DFT results

Crystal & Method & Remark & Result \\
\hline
film of cubic La2O3(110) on rhombohedral BaTiO3(11-20) & r2SCAN+rVV10 & - & work of separation 1.07 J/m²; shortest distance across 2.34 Å; interface dipole -1.63 eV \\
TiO2(101) (I41/amd)/FeP2(001) interface, coincidence cell 2 & r2SCAN+rVV10 with HSE06 band edges & - & valence offset (film less substrate) -2.50 eV; conduction offset (film less substrate) -0.524 eV \\
film of InP(100) on Te(10-10) & r2SCAN+rVV10 & - & work of separation 1.18 J/m²; shortest distance across 2.49 Å; interface dipole 0.581 eV \\
Mg(0001)/BeO(0001)A interface & r2SCAN+rVV10 with HSE06 band edges & this method failed a lab check: a barrier's change between two metals on one substrate & electron barrier 4.57 eV; hole barrier 5.02 eV \\
film of Ca3PN(110) on Na2HgO2(110) & r2SCAN+rVV10 & - & work of separation 0.856 J/m²; shortest distance across 2.27 Å; interface dipole -0.657 eV \\
interface of AlGaSb (Al fraction 0.6875) with CdSe, pseudomorphic on GaSb(110) & HSE06 + spin-orbit coupling & this method failed a lab check: barrier for electrons & electron barrier from the first layer into the second -1.25 eV \\
film of WSi2(110) on Ti2O(0001) & r2SCAN+rVV10 & - & work of separation 4.88 J/m²; shortest distance across 2.46 Å; contact potential -0.410 eV \\
film of Pd20Te7(10-11) on TlBiTe2(11-20) & r2SCAN+rVV10 & this method failed a lab check: work of separation & work of separation 1.41 J/m² \\